* SrCa₂Mg₃ in P4/mmm: r²SCAN hyperbolic window width 0.00 eV, average interband ε₂ between 800 and 2500 nm 11
* ThNi₂P₂ in Pnma: r²SCAN average net Bader charge per Th atom 1.94 e, average net Bader charge per Ni atom -0.08 e, average net Bader charge per P atom -0.89 e